Computed values

When Ti$_5$Co$_6$In in Cmmm, #65 is calculated with r²SCAN, the plasma energy is 2.40 eV, the RMS Fermi velocity is 2.85 ×10⁵ m/s, the λ × ρ$_0$ is 26.6 ×10⁻¹⁶ Ω m², the minimum plasma energy ħω_p is 2.07 eV, the maximum plasma frequency is 2.74 eV and the ρ × λ (best axis) is 21.6 ×10⁻¹⁶ Ω m². When KCdAuS$_2$ in P2/c, #13 is calculated with r2SCAN+rVV10, the K-site V$_{zz}$ is 1.03 ×10²¹ V/m², the EFG asymmetry parameter η at the K site is 0.15, the magnitude of the K quadrupole coupling constant is 1.50 MHz, the K NQR frequency ν$_{NQR}$ (highest line) is 0.753 MHz, the Cd-site V$_{zz}$ is 9.45 ×10²¹ V/m² and the EFG asymmetry parameter η at the Cd site is 0.17.